First-principles data

Task: estimate the r2SCAN+rVV10 result for a neutral Se vacancy in K4Sn3Se8 [Ccce] (Se-rich).
Answer: defect formation energy 1.4 eV